DFT results

At the transition-state theory on r²SCAN+rVV10 level, the reaction [C4H9S]* + Ru(EtCp)(dmpd) → dmpd* + [C4H9S]Ru(EtCp) (Ru(EtCp)(dmpd) = (2,4-dimethylpentadienyl)(ethylcyclopentadienyl)ruthenium) at a full inhibitor layer of butanethiol (bound by BuSH → C4H9S* + ½ H2; 6.1 per nm²), less one molecule per cell, on Cu(111) (clean surface) (1.48 nm² cell, gas at 10 Pa) (remark: not checked against measurements; an inhibitor lifts off the surface, over an unknown barrier; from a constrained structure, not a true saddle; its electronic state is in doubt; the final products' energy is unknown; with estimated vibrations) shows a log10(r_net / s⁻¹) per site at 150 °C, competing reactions neglected of -53.7, a log10(r_net / s⁻¹) per site at 250 °C, competing reactions neglected of -43.6 and a log10(r_net / s⁻¹) per site at 350 °C, competing reactions neglected of -36.7.